Relaxed structures from a DFT study of Zn on Hf's site near the interface of amorphous HfO2 on amorphous In3GaZn2O8

They can include metastable forms and reference structures, such as a clean host or a free molecule. Learned potentials proposed many of the starting structures, and made any amorphous part.

A periodic cell (Ga10Hf39In30O160Zn21, charge -1, net moment 1 μB), relaxed in r2SCAN:
260
Lattice="11 0 0 0 11 0 0 0 26.6804" pbc="T T T"
O 7.923 0.932 0.01
O 5.231 3.347 0.03
O 4.349 5.843 0.347
In 1.682 9.292 0.287
O 5.073 10.999 0.529
Ga 0.784 4.119 0.706
O 3.434 8.307 0.725
In 9.63 1.873 0.93
O 10.417 5.461 0.908
Zn 4.93 1.809 1.115
O 0.266 7.838 1.159
O 7.045 5.458 1.359
Zn 6.921 7.506 1.538
O 7.425 9.66 1.47
In 9.649 9.389 1.801
Zn 5.723 4.162 1.916
O 1.892 5.116 1.927
O 0.692 10.251 1.924
In 1.821 1 2.027
O 0.563 2.687 1.958
In 4.772 9.533 1.98
Zn 7.178 0.499 2.079
In 3.6 6.567 2.115
O 8.732 7.46 2.253
O 9.187 0.409 2.439
O 6.391 2.305 2.434
In 8.826 5.232 2.393
Ga 0.659 6.472 2.406
O 3.51 2.168 2.466
O 9.09 3.18 2.791
O 5.324 7.665 2.799
O 3.093 10.444 2.99
Zn 3.014 3.863 3.264
O 4.625 5.015 3.309
O 2.038 7.382 3.278
O 5.785 10.76 3.472
O 10.51 5.817 3.686
In 1.494 9.287 3.748
Zn 4.233 0.886 3.853
Zn 7.59 2.46 3.935
O 10.285 9.174 3.949
In 10.97 3.461 3.993
O 0.664 1.305 4.263
O 7.85 5.59 4.292
In 9.89 0.203 4.489
In 9.132 7.429 4.522
In 5.738 6.501 4.629
O 1.864 3.977 4.775
O 7.942 0.705 4.931
O 7.175 8.057 4.974
In 6.597 9.949 5.276
O 3.472 1.36 5.505
O 3.796 6.894 5.647
O 7.027 3.083 5.708
O 9.782 3.643 5.677
O 1.826 9.316 5.798
Ga 8.08 4.627 5.878
In 1.506 1.133 6.226
In 2.586 5.257 6.236
O 4.704 9.722 6.295
O 6.24 5.462 6.382
O 10.606 0.048 6.506
O 9.849 7.875 6.469
Ga 3.337 8.456 6.515
Ga 4.231 0.412 6.906
Zn 5.473 3.579 6.883
Zn 0.219 9.154 6.918
In 7.612 1.41 6.958
O 7.41 10.344 7.188
O 5.541 1.572 7.421
O 3.795 4.211 7.52
O 8.756 5.276 7.496
O 0.995 5.512 7.495
In 10.556 3.961 7.685
O 2.707 0.297 7.905
O 0.833 2.241 7.923
Ga 9.118 7.036 7.891
O 9.053 2.307 8.098
Zn 6.35 6.047 8.177
O 2.859 8.066 8.261
In 10.3 0.564 8.561
O 7.519 7.545 8.736
O 6.308 4.06 8.821
O 0.464 9.729 8.817
Zn 1.457 6.722 8.973
In 7.002 9.658 9.08
Zn 2.12 1.915 9.346
O 10.378 7.009 9.257
Zn 5.398 1.292 9.429
In 2.607 9.772 9.501
In 4.298 4.445 9.576
O 4.949 10.361 9.589
O 7.264 1.18 9.712
O 9.03 10.012 9.723
In 7.999 3.339 9.758
O 10.038 4.217 9.806
O 5.266 6.412 9.833
O 3.967 2.422 9.889
O 2.636 5.639 10.236
Ga 10.487 8.778 10.231
O 10.416 1.181 10.52
O 2.294 0.427 10.73
O 1.315 8.012 10.68
Ga 9.792 5.89 10.765
In 7.006 7.049 10.997
In 3.76 7.177 11.116
O 1.643 2.943 11.19
O 7.998 5.24 11.166
O 6.63 9.077 11.16
In 8.513 0.539 11.251
O 9.156 7.642 11.328
In 10.594 3.012 11.6
O 3.527 9.137 11.6
Ga 5.134 10.112 11.565
Zn 0.752 0.366 11.847
O 8.482 2.671 11.774
In 3.547 1.902 11.929
O 4.055 4.065 12.083
In 2.021 4.775 12.106
O 10.797 9.673 12.063
O 5.42 0.874 12.228
O 10.862 5.227 12.171
O 5.401 6.751 12.546
In 1.35 8.339 12.768
Zn 8.046 4.198 12.909
O 8.065 10.675 13.047
In 9.135 8.777 13.102
O 10.817 1.488 13.156
O 2.592 6.582 13.165
Ga 4.979 5.09 13.266
O 2.606 0.977 13.565
O 5.211 9.84 13.677
O 6.393 4.086 13.805
O 10.72 7.493 13.864
O 1.227 3.914 13.956
Zn 5.877 8.034 13.995
O 7.73 7.685 14.081
Hf 6.36 0.412 14.228
Zn 3.384 10.357 14.34
O 9.204 4.572 14.41
Hf 10.976 5.58 14.379
Zn 9.787 0.696 14.688
Hf 1.187 2.015 14.697
O 2.25 8.759 14.656
O 4.309 5.29 14.999
O 5.202 1.918 15.102
Hf 3.141 6.994 15.349
O 8.081 0.44 15.399
O 0.489 10.925 15.382
Zn 8.287 6.701 15.584
O 10.439 2.408 15.661
O 4.907 7.968 15.682
Hf 5.815 3.895 15.786
O 1.491 5.914 15.823
O 2.469 2.359 16.227
O 5.864 10.753 16.184
O 10.005 5.944 16.251
O 3.123 10.709 16.289
O 7.483 2.806 16.378
Hf 9.267 3.846 16.436
O 6.933 5.457 16.393
Hf 1.372 9.727 16.687
Hf 4.351 1.189 16.867
O 7.658 7.935 17.064
Hf 5.829 8.928 17.215
Hf 7.805 0.918 17.329
O 2.509 7.83 17.273
O 4.644 3.402 17.351
O 10.806 8.282 17.384
O 0.168 4.112 17.579
Hf 0.657 6.409 17.662
O 9.488 10.682 17.669
Hf 2.059 3.316 17.911
O 9.265 2.094 18.21
O 8.644 4.656 18.207
O 5.967 1.28 18.329
Hf 7.101 6.02 18.368
O 5.319 7.395 18.443
Hf 9.055 8.801 18.361
O 4.509 9.913 18.524
O 7.238 10.023 18.532
O 1.306 10.663 18.476
O 3.383 1.867 18.686
O 2.209 5.192 18.707
O 0.926 2.135 19.107
Hf 10.508 0.572 19.227
O 5.976 4.822 19.337
Hf 10.079 3.683 19.431
Hf 3.616 8.158 19.386
Hf 5.26 3.001 19.474
O 10.702 5.869 19.505
O 8.37 7.181 19.517
O 1.507 7.726 19.738
O 10.027 9.493 20.005
Hf 5.915 10.71 20.046
Hf 2.512 0.691 20.122
O 6.841 2.466 20.537
Hf 1.546 5.771 20.637
O 4.536 1.045 20.744
O 9.847 1.95 20.66
O 8.73 4.496 20.717
O 3.638 6.584 20.657
O 2.732 9.717 20.741
O 5.097 9.047 20.916
O 0.642 0.183 21.009
O 0.507 3.987 21.026
O 4.269 3.692 21.145
Hf 9.32 6.32 21.201
Hf 0.716 9.077 21.196
O 7.351 10.666 21.39
O 2.303 1.918 21.747
O 0.137 6.979 21.879
Hf 7.563 3.483 22.041
Hf 0.295 2.141 22.122
O 8.056 7.626 22.096
Hf 4.413 5.492 22.223
O 6.411 5.204 22.377
O 2.277 5.609 22.531
Hf 3.916 9.142 22.6
Hf 4.163 2.17 22.68
Hf 8.219 9.537 22.676
O 1.977 8.565 22.823
O 10.235 9.396 22.804
O 4.189 0.047 23.127
O 8.836 5.354 23.104
O 8.903 2.41 23.161
O 6.199 2.381 23.282
O 4.78 7.363 23.266
O 0.653 0.63 23.743
O 4.073 4.069 23.661
O 0.53 3.204 23.803
Hf 7.29 6.572 23.768
Hf 1.386 6.845 23.807
O 7.202 8.672 24.234
O 8.626 10.852 24.319
Zn 9.833 4.15 24.482
Hf 7.596 1.734 24.637
O 3.279 1.867 24.613
Hf 10.546 10.245 24.702
O 10.938 5.941 24.84
O 3.777 9.201 24.848
O 6.145 0.227 24.943
O 5.778 5.811 25.005
O 2.84 6.301 25.063
O 0.623 8.503 25.248
Hf 4.138 0.122 25.266
Hf 1.178 1.942 25.261
O 8.056 3.499 25.427
Hf 3.876 4.375 25.636
O 8.326 6.499 25.572
Hf 4.525 7.403 25.59
Hf 7.311 9.884 26.018
O 10.853 0.566 26.209
O 10.636 3.124 26.22
Zn 7.068 4.892 26.201
Hf 10.103 7.059 26.23
O 2.189 3.551 26.301
O 9.302 9.113 26.263
O 2.412 0.314 26.546
O 6.06 8.317 26.616

A periodic cell (Ga10Hf39In30O160Zn21), relaxed in r2SCAN:
260
Lattice="11 0 0 0 11 0 0 0 26.6804" pbc="T T T"
O 5.245 3.346 0.022
O 4.345 5.835 0.347
In 1.68 9.287 0.29
O 5.068 10.998 0.525
Ga 0.783 4.126 0.699
O 3.433 8.304 0.724
In 9.631 1.869 0.937
O 10.412 5.46 0.902
Zn 4.936 1.81 1.11
O 0.261 7.836 1.16
O 7.048 5.459 1.354
Zn 6.924 7.522 1.541
O 7.426 9.656 1.465
In 9.637 9.391 1.805
O 0.553 2.682 1.936
Zn 5.728 4.163 1.916
O 1.888 5.113 1.928
O 0.688 10.251 1.922
In 1.82 0.999 2.024
In 4.775 9.532 1.979
Zn 7.18 0.489 2.088
In 3.599 6.566 2.115
O 8.733 7.456 2.271
O 9.19 0.417 2.445
O 6.386 2.303 2.44
In 8.825 5.236 2.396
Ga 0.657 6.471 2.408
O 3.508 2.168 2.457
O 9.088 3.184 2.8
O 5.324 7.664 2.799
O 3.091 10.444 2.985
Zn 3.018 3.86 3.261
O 4.627 5.014 3.311
O 2.037 7.38 3.28
O 5.78 10.757 3.479
O 10.51 5.81 3.688
In 1.492 9.287 3.746
Zn 4.23 0.886 3.848
Zn 7.585 2.454 3.936
In 10.973 3.467 3.987
O 10.283 9.18 3.952
O 0.663 1.319 4.259
O 7.846 5.589 4.3
In 9.891 0.21 4.489
In 9.131 7.435 4.524
In 5.737 6.5 4.625
O 1.867 3.981 4.773
O 7.941 0.71 4.938
O 7.17 8.048 4.999
In 6.592 9.946 5.275
O 3.474 1.37 5.501
O 3.802 6.898 5.649
O 7.038 3.084 5.721
O 9.792 3.645 5.682
O 1.829 9.325 5.796
Ga 8.102 4.624 5.875
In 1.507 1.141 6.221
In 2.594 5.261 6.226
O 4.703 9.73 6.299
O 6.225 5.444 6.386
O 10.607 0.057 6.506
O 9.857 7.875 6.468
Ga 3.337 8.462 6.514
Ga 4.231 0.421 6.901
Zn 5.487 3.582 6.878
Zn 0.223 9.161 6.915
In 7.622 1.404 6.97
O 7.399 10.345 7.191
O 5.541 1.59 7.417
O 3.811 4.211 7.513
O 8.755 5.282 7.495
O 1.014 5.506 7.503
In 10.562 3.963 7.692
O 2.711 0.307 7.906
O 0.838 2.245 7.923
Ga 9.122 7.042 7.89
O 9.062 2.311 8.102
Zn 6.36 6.048 8.18
O 2.859 8.069 8.261
In 10.313 0.569 8.564
O 7.522 7.545 8.735
O 6.31 4.064 8.819
O 0.468 9.733 8.818
Zn 1.46 6.727 8.979
In 7.004 9.656 9.083
Zn 2.127 1.915 9.343
O 10.383 7.011 9.254
Zn 5.401 1.295 9.429
In 2.613 9.776 9.497
In 4.304 4.448 9.58
O 4.953 10.366 9.589
O 7.267 1.186 9.703
O 9.033 10.018 9.721
In 8.001 3.346 9.759
O 10.041 4.223 9.806
O 5.271 6.414 9.834
O 3.97 2.427 9.888
O 2.639 5.64 10.236
Ga 10.49 8.783 10.229
O 10.424 1.182 10.528
O 2.295 0.43 10.727
O 1.312 8.008 10.679
Ga 9.796 5.896 10.767
In 7.008 7.051 11.004
In 3.763 7.179 11.116
In 8.512 0.543 11.248
O 1.645 2.941 11.196
O 8.002 5.244 11.17
O 6.632 9.081 11.162
O 9.161 7.649 11.324
In 10.595 3.02 11.599
O 3.526 9.14 11.595
Ga 5.134 10.114 11.566
O 8.483 2.673 11.771
Zn 0.761 0.374 11.853
In 3.553 1.907 11.928
O 4.058 4.067 12.084
In 2.024 4.775 12.11
O 10.807 9.678 12.067
O 5.423 0.878 12.227
O 10.864 5.229 12.173
O 5.401 6.753 12.547
In 1.347 8.333 12.77
Zn 8.045 4.197 12.91
O 8.075 10.683 13.05
In 9.138 8.779 13.101
O 10.809 1.49 13.159
O 2.593 6.582 13.167
Ga 4.982 5.091 13.268
O 2.597 0.97 13.554
O 5.211 9.845 13.675
O 6.395 4.085 13.81
O 10.716 7.489 13.866
O 1.222 3.907 13.959
Zn 5.877 8.037 13.993
O 7.73 7.685 14.073
Hf 6.358 0.417 14.228
Zn 3.384 10.352 14.337
O 9.208 4.559 14.413
Hf 10.973 5.575 14.381
Zn 9.775 0.688 14.674
Hf 1.192 2.005 14.695
O 2.244 8.76 14.659
O 4.309 5.291 15.001
O 5.198 1.921 15.104
Hf 3.139 6.993 15.348
O 8.076 0.443 15.402
O 0.486 10.935 15.383
Zn 8.287 6.707 15.581
O 10.424 2.402 15.655
O 4.904 7.97 15.679
Hf 5.809 3.896 15.789
O 1.486 5.915 15.823
O 2.463 2.357 16.226
O 5.862 10.757 16.185
O 9.995 5.94 16.259
O 3.121 10.71 16.284
O 7.476 2.806 16.389
Hf 9.257 3.846 16.442
O 6.944 5.451 16.394
Hf 1.371 9.728 16.686
Hf 4.348 1.187 16.867
O 7.654 7.937 17.061
Hf 5.824 8.931 17.21
Hf 7.8 0.917 17.331
O 2.507 7.832 17.273
O 4.633 3.404 17.354
O 10.805 8.285 17.38
O 0.167 4.106 17.575
Hf 0.659 6.414 17.661
O 9.487 10.687 17.67
Hf 2.062 3.317 17.91
O 9.268 2.1 18.207
O 8.643 4.658 18.222
O 5.964 1.278 18.333
Hf 7.09 6.038 18.362
O 5.321 7.392 18.441
Hf 9.054 8.804 18.358
O 4.505 9.909 18.52
O 7.236 10.023 18.529
O 1.306 10.664 18.474
O 3.379 1.862 18.684
O 2.206 5.192 18.705
O 0.924 2.137 19.109
Hf 10.51 0.568 19.228
O 5.984 4.816 19.33
Hf 10.094 3.68 19.435
Hf 3.611 8.156 19.383
Hf 5.253 2.995 19.474
O 10.702 5.865 19.502
O 8.371 7.181 19.512
O 1.505 7.724 19.736
O 10.027 9.493 20.003
Hf 5.913 10.699 20.046
Hf 2.514 0.688 20.123
O 6.845 2.485 20.536
Hf 1.55 5.77 20.636
O 4.543 1.048 20.742
O 9.849 1.947 20.664
O 8.736 4.49 20.722
O 3.638 6.58 20.652
O 2.734 9.714 20.739
O 5.096 9.04 20.913
O 0.644 0.181 21.009
O 0.511 3.985 21.028
O 4.267 3.693 21.142
Hf 9.322 6.322 21.191
Hf 0.717 9.076 21.198
O 7.352 10.668 21.386
O 2.305 1.916 21.748
O 0.135 6.974 21.877
Hf 0.298 2.14 22.125
Hf 7.564 3.492 22.054
O 8.064 7.623 22.096
Hf 4.412 5.492 22.221
O 6.413 5.208 22.37
O 2.281 5.606 22.53
Hf 3.917 9.139 22.601
Hf 4.163 2.167 22.678
Hf 8.221 9.537 22.672
O 1.979 8.559 22.82
O 10.238 9.396 22.803
O 4.192 0.045 23.124
O 8.829 5.334 23.102
O 8.913 2.412 23.171
O 6.205 2.376 23.277
O 4.787 7.36 23.263
O 0.653 0.632 23.743
O 4.082 4.064 23.659
O 0.529 3.208 23.806
Hf 7.281 6.58 23.767
Hf 1.386 6.841 23.808
O 7.204 8.674 24.228
O 8.627 10.853 24.313
Zn 9.839 4.143 24.498
Hf 7.597 1.721 24.643
O 3.279 1.866 24.612
Hf 10.546 10.243 24.702
O 10.934 5.937 24.835
O 3.773 9.197 24.844
O 6.145 0.226 24.944
O 5.776 5.808 25.002
O 2.839 6.29 25.06
O 0.622 8.498 25.247
Hf 4.136 0.117 25.265
Hf 1.183 1.932 25.265
O 8.056 3.52 25.399
Hf 3.877 4.369 25.634
O 8.327 6.5 25.56
Hf 4.521 7.401 25.592
Hf 7.309 9.877 26.026
O 10.851 0.568 26.208
O 10.625 3.129 26.207
Zn 7.071 4.907 26.198
Hf 10.106 7.062 26.226
O 2.186 3.547 26.299
O 9.301 9.111 26.259
O 2.406 0.311 26.538
O 6.054 8.309 26.603
O 7.926 0.952 26.677

A periodic cell (Ga10Hf39In30O160Zn21, charge -1, net moment 1 μB), relaxed in r2SCAN:
260
Lattice="11 0 0 0 11 0 0 0 26.6804" pbc="T T T"
O 5.26 3.343 -0.001
In 1.706 9.287 0.289
O 4.334 5.838 0.356
O 5.115 10.982 0.469
Ga 0.792 4.1 0.718
O 3.458 8.304 0.739
In 9.659 1.841 0.948
O 10.487 5.436 0.942
Zn 5.054 1.781 1.095
O 0.354 7.842 1.158
O 7.071 5.296 1.303
Zn 6.897 7.349 1.341
O 7.413 9.754 1.45
O 8.812 7.376 1.702
In 9.599 9.401 1.792
O 0.591 2.64 1.934
In 4.897 9.507 1.946
O 0.689 10.261 1.926
In 1.889 0.98 1.951
Zn 5.743 4.11 2
O 1.917 5.083 1.962
In 3.62 6.556 2.138
Zn 7.226 0.453 2.351
O 3.567 2.153 2.433
In 8.855 5.26 2.364
Ga 0.693 6.469 2.399
O 9.238 0.428 2.469
O 6.42 2.278 2.478
O 5.405 7.607 2.737
O 9.14 3.209 2.799
O 3.135 10.41 2.916
Zn 3.029 3.829 3.255
O 4.636 5.003 3.342
O 2.069 7.36 3.311
O 5.765 10.701 3.561
O 10.501 5.915 3.689
In 1.522 9.283 3.699
Zn 4.219 0.851 3.837
Zn 7.662 2.514 3.946
O 10.251 9.124 3.909
In 10.99 3.416 3.991
O 0.666 1.308 4.295
O 7.884 5.618 4.26
In 9.922 0.166 4.505
In 5.785 6.516 4.604
In 9.221 7.397 4.635
O 1.871 3.962 4.769
O 7.97 0.702 4.922
O 7.26 8.075 4.902
In 6.624 9.927 5.327
O 3.476 1.332 5.498
O 3.833 6.895 5.644
O 7.047 3.103 5.702
O 9.796 3.676 5.67
O 1.845 9.312 5.763
Ga 8.087 4.656 5.876
In 1.518 1.149 6.238
In 2.599 5.263 6.212
O 6.293 5.506 6.366
O 4.736 9.699 6.353
O 10.63 0.033 6.524
O 9.89 7.909 6.546
Ga 3.348 8.45 6.504
Ga 4.242 0.405 6.903
In 7.622 1.424 6.937
Zn 5.486 3.591 6.873
Zn 0.294 9.165 6.955
O 7.458 10.352 7.21
O 5.557 1.563 7.416
O 3.807 4.227 7.505
O 8.787 5.298 7.494
O 1.009 5.517 7.481
In 10.566 3.969 7.681
O 2.721 0.3 7.912
O 0.835 2.244 7.936
Ga 9.134 7.045 7.94
O 9.056 2.309 8.097
Zn 6.349 6.062 8.17
O 2.838 8.075 8.249
In 10.295 0.562 8.567
O 6.317 4.072 8.815
O 7.526 7.552 8.757
O 0.483 9.741 8.852
Zn 1.467 6.714 8.967
In 7.015 9.673 9.098
O 10.405 7.006 9.291
Zn 5.404 1.3 9.416
Zn 2.126 1.915 9.353
In 2.627 9.777 9.509
In 4.298 4.451 9.555
O 4.959 10.366 9.605
O 7.267 1.177 9.73
O 9.043 10.01 9.742
In 8.001 3.337 9.759
O 10.036 4.22 9.812
O 5.26 6.423 9.828
O 3.975 2.43 9.893
O 2.638 5.633 10.242
Ga 10.504 8.78 10.252
O 10.422 1.181 10.526
O 2.307 0.429 10.74
O 1.346 8.012 10.702
Ga 9.791 5.886 10.786
In 7.001 7.048 11
In 3.749 7.182 11.117
O 1.644 2.94 11.199
O 7.993 5.239 11.179
O 6.639 9.079 11.18
In 8.522 0.542 11.266
O 9.158 7.639 11.339
In 10.595 3.011 11.602
O 3.546 9.141 11.625
Ga 5.146 10.117 11.573
Zn 0.759 0.364 11.849
O 8.484 2.673 11.78
In 3.551 1.902 11.934
O 4.048 4.057 12.102
In 2.021 4.771 12.115
O 10.801 9.668 12.077
O 10.862 5.221 12.187
O 5.424 0.875 12.252
O 5.39 6.743 12.55
In 1.344 8.33 12.789
Zn 8.036 4.193 12.917
In 9.127 8.774 13.109
O 8.065 10.675 13.059
O 10.815 1.481 13.161
O 2.581 6.574 13.191
Ga 4.975 5.084 13.276
O 2.603 0.971 13.569
O 5.217 9.843 13.712
O 6.383 4.071 13.82
O 10.711 7.484 13.88
O 1.226 3.909 13.969
Zn 5.868 8.027 13.993
O 7.721 7.676 14.079
Hf 6.354 0.418 14.239
Zn 3.377 10.351 14.341
O 9.193 4.568 14.421
Hf 10.968 5.569 14.394
Zn 9.781 0.693 14.693
Hf 1.184 2.01 14.697
O 2.242 8.753 14.675
O 4.298 5.279 15.011
O 5.176 1.911 15.127
O 8.073 0.442 15.402
Hf 3.127 6.978 15.358
O 0.482 10.918 15.393
Zn 8.282 6.685 15.576
O 10.436 2.408 15.663
O 4.894 7.957 15.68
Hf 5.794 3.883 15.796
O 1.481 5.899 15.846
O 2.462 2.341 16.237
O 5.872 10.773 16.23
O 9.992 5.934 16.264
O 3.123 10.701 16.293
O 7.459 2.797 16.383
Hf 9.249 3.832 16.447
O 6.922 5.445 16.387
Hf 1.365 9.718 16.692
Hf 4.334 1.175 16.888
O 7.638 7.921 17.056
Hf 5.807 8.909 17.214
Hf 7.779 0.904 17.333
O 2.501 7.82 17.288
O 4.619 3.403 17.381
O 10.796 8.277 17.386
O 0.141 4.105 17.593
Hf 0.643 6.402 17.684
O 9.457 10.675 17.666
Hf 2.021 3.312 17.91
O 9.24 2.095 18.195
O 8.626 4.654 18.216
O 5.981 1.304 18.402
Hf 7.091 6.014 18.355
O 5.304 7.372 18.448
Hf 9.037 8.793 18.353
O 4.486 9.894 18.52
O 7.21 9.997 18.536
O 1.292 10.655 18.476
O 3.36 1.865 18.701
O 2.186 5.175 18.726
O 0.911 2.123 19.102
Hf 10.492 0.562 19.219
O 6.004 4.76 19.326
Hf 10.046 3.669 19.449
Hf 3.585 8.135 19.393
Hf 5.163 3.001 19.477
O 10.674 5.858 19.515
O 8.341 7.177 19.503
O 1.486 7.707 19.745
O 9.999 9.478 20.002
Hf 5.877 10.645 20.045
Hf 2.48 0.699 20.147
O 9.829 1.926 20.621
O 4.592 1.099 20.734
O 6.859 2.695 20.67
O 8.675 4.469 20.74
Hf 1.519 5.75 20.67
O 3.615 6.568 20.666
O 2.713 9.722 20.74
O 5.061 9.015 20.925
O 0.614 0.177 21.006
O 0.463 3.974 21.042
O 4.212 3.728 21.14
Hf 9.295 6.33 21.184
Hf 0.692 9.07 21.203
O 7.336 10.697 21.358
O 2.285 1.905 21.753
O 0.106 6.971 21.881
O 8.049 7.645 22.088
Hf 0.207 2.122 22.161
Hf 7.683 3.684 22.337
Hf 4.378 5.522 22.27
O 6.38 5.29 22.436
O 2.245 5.623 22.564
Hf 3.865 9.148 22.616
Hf 8.218 9.554 22.645
Hf 4.15 2.184 22.672
O 1.936 8.559 22.827
O 10.235 9.395 22.794
O 4.176 0.053 23.104
O 6.238 2.331 23.108
O 9.07 2.345 23.11
O 8.846 5.396 23.065
O 4.728 7.394 23.283
O 0.644 0.641 23.735
O 4.1 4.061 23.68
O 0.568 3.234 23.807
Hf 7.263 6.653 23.825
Hf 1.32 6.853 23.858
O 7.199 8.719 24.215
O 8.639 10.848 24.269
Zn 9.906 4.224 24.538
Hf 7.644 1.682 24.566
O 3.27 1.87 24.601
Hf 10.545 10.238 24.707
O 3.716 9.223 24.848
O 6.146 0.271 24.891
O 7.896 3.66 24.914
O 10.876 5.981 24.914
O 5.729 5.858 25.013
O 2.792 6.296 25.079
Hf 4.135 0.134 25.249
Hf 1.171 1.952 25.247
O 0.611 8.519 25.261
O 8.283 6.499 25.571
Hf 4.47 7.423 25.608
Hf 3.868 4.379 25.656
Zn 6.976 4.767 26.144
Hf 7.281 9.955 26.062
O 10.876 0.568 26.202
O 10.58 3.14 26.209
O 9.287 9.177 26.238
O 2.184 3.534 26.309
Hf 10.011 7.109 26.355
O 2.429 0.316 26.538
O 7.98 1.093 26.54
O 6.029 8.354 26.558
